DFT results

LaF3(0001), reaction La* + 3 F* + 2 Htfac(g) → La vacancy + LaF(tfac)2(g) + 2 HF(g) (tfac = trifluoroacetylacetonate) at a top La atom (originally bonded to 9 F), periodic surface cell, 1.33 nm² in area / HSE06-D3(BJ)//r²SCAN+rVV10 (remark: r2SCAN+rVV10 missed its lab check on which materials etch) / overall reaction energy per atom removed: 5.03 eV
Y2O3 bulk (space group Ia-3), etch reaction 1/2 Y2O3(s) + 3 HCl(g) + THF(g) → YCl3(THF)(g) + 1.5 H2O(g) / RPBE//r²SCAN+rVV10 (remark: only r2SCAN+rVV10 has a lab check's verdict) / overall reaction energy per atom removed: -0.94 eV
ScF3 bulk (space group Pm-3m), etch reaction ScF3(s) + iPrOH(g) → ScF2(OiPr)(g) + HF(g) / HSE06-D3(BJ)//r²SCAN+rVV10 (remark: only r2SCAN+rVV10 has a lab check's verdict) / overall reaction energy per atom removed: 4.14 eV
SrF2(111), reaction Sr* + 2 F* + 2 Hacnac(g) → Sr vacancy + Sr(acnac)2(g) + 2 HF(g) (acnac = 4-iminopent-2-en-2-olate) at a top Sr atom (originally bonded to 7 F), periodic surface cell, 1.29 nm² in area / RPBE//r²SCAN+rVV10 (remark: r2SCAN+rVV10 missed its lab check on which materials etch) / overall reaction energy per atom removed: 5.24 eV
bulk Ga2O3 (space group C2/m), etch reaction 1/2 Ga2O3(s) + 3 HCl(g) + 2 THF(g) → GaCl3(THF)2(g) + 1.5 H2O(g) / rev-vdW-DF2//r²SCAN+rVV10 (remark: only r2SCAN+rVV10 has a lab check's verdict) / overall reaction energy per atom removed: -1.72 eV
bulk MnCl2 (space group R-3m), etch reaction MnCl2(s) + HBr(g) → MnClBr(g) + HCl(g) / RPBE//r²SCAN+rVV10 (remark: only r2SCAN+rVV10 has a lab check's verdict) / overall reaction energy per atom removed: 0.76 eV
MgO bulk (space group Fm-3m), etch reaction MgO(s) + 2 HCl(g) + THF(g) → MgCl2(THF)(g) + H2O(g) / r²SCAN+rVV10 / overall reaction energy per atom removed: 0.16 eV
SnO2(110) (rutile, fluorinated, F coverage 9.3 nm⁻²), reaction Sn* + 4 F* + 2 Htfac(g) → Sn vacancy + SnF2(tfac)2(g) + 2 HF(g) (tfac = trifluoroacetylacetonate) at a top Sn atom (originally bonded to 5 O and 1 F), periodic surface cell, 1.29 nm² in area / r²SCAN+rVV10 (remark: this method missed its lab check on which materials etch; sensitive to the slab's thickness) / overall reaction energy per atom removed: 5.04 eV
fluorinated α-Al2O3(0001) with 10.2 F/nm², reaction Al* + 3 F* + 2 NH3(g) → Al vacancy + AlF(NH2)2(g) + 2 HF(g) at a top Al atom (originally bonded to 3 F and 3 O), 1.37 nm² supercell with the surface rebuilt / HSE06-D3(BJ)//r²SCAN+rVV10 (remark: r2SCAN+rVV10 missed its lab check on which materials etch; the surface has many rebuilt forms, and lower ones may exist) / overall reaction energy per atom removed: 6.32 eV
MgF2 bulk (space group P42/mnm), etch reaction MgF2(s) + 2 H(Me2amd)(g) → Mg(Me2amd)2(g) + 2 HF(g) (Me2amd = N,N'-dimethylacetamidinate) / RPBE//r²SCAN+rVV10 (remark: only r2SCAN+rVV10 has a lab check's verdict) / overall reaction energy per atom removed: 3.48 eV
amorphous HfOF2, reaction Hf* + 4 F* + 3 HCOOH(g) → Hf vacancy + HfF(HCOO)3(g) + 3 HF(g) at a top Hf atom (originally bonded to 6 F), 1.39 nm² cell / RPBE//r²SCAN+rVV10 (remark: r2SCAN+rVV10 missed its lab check on which materials etch; one site of one small amorphous model) / overall reaction energy per atom removed: 1.95 eV
FeCl2(10-14), reaction Fe* + 2 Cl* + NH3(g) → Fe vacancy + FeCl2(NH3)(g) at a top Fe atom (originally bonded to 5 Cl), periodic surface cell, 1.50 nm² in area / rev-vdW-DF2//r²SCAN+rVV10 (remark: not checked against measurements; includes a rearrangement of the surface; its electronic state is in doubt; the vacancy's form may be peculiar to r2SCAN+rVV10) / overall reaction energy per atom removed: 0.34 eV